Computed values

| formula | system | method | r_Cu–N (bond cleaved in the reaction) [angstrom] | copper-nitrogen bond order from Mayer analysis for the bond that the reaction breaks | r_Al–Cl (bond cleaved in the reaction) [angstrom] | aluminum-chlorine bond order from Mayer analysis for the bond that the reaction breaks | distance between the Cu and Cl atoms that become bonded in the reaction [angstrom] | MBO(Cu–Cl) for the bond formed during the reaction |
|---|---|---|---|---|---|---|---|---|
| transition state of the gas-phase ligand exchange Cu(iPr-amd) + Al(CH3)2Cl → CuCl + Al(iPr-amd)(CH3)2 | singlet path, step 2 of 2; iPr-amd: N,N'-diisopropylacetamidinate | ωB97X-D3(BJ) | 1.91 | 0.56 | 4.01 | 0.00 | 2.10 | 0.98 |